First-principles data

free pair of neutral gallium and germanium atoms, b = 0 trajectory on the lowest electronic state found, as a function of relative translational energy | scalar-relativistic LDA (remark: not checked against measurements) | distance of closest approach at 1 eV: 1.731 Å | distance of closest approach at 3 eV: 1.641 Å | distance of closest approach at 10 eV: 1.464 Å | distance of closest approach at 30 eV: 1.249 Å | distance of closest approach at 100 eV: 1.001 Å | distance of closest approach at 300 eV: 0.796 Å
free pair of neutral calcium and copper atoms, b = 0 trajectory on the lowest electronic state found, as a function of relative translational energy | scalar-relativistic LDA (remark: not checked against measurements) | distance of closest approach at 1000 eV: 0.511 Å | distance of closest approach at 3000 eV: 0.3431 Å